DFT results

* amorphous In-Ga-Zn oxide (In:Ga:Zn = 2:2:1), In atom (bonded to 6 O at 2.07 to 2.62 Å), defect-free, quenched sample 4: DFT-r2SCAN (remark: such values missed their lab check, which had only other elements; a learned potential made the glass) nuclear quadrupole interaction constant C_Q(¹¹⁵In) 206 MHz, electric field gradient asymmetry parameter 0.25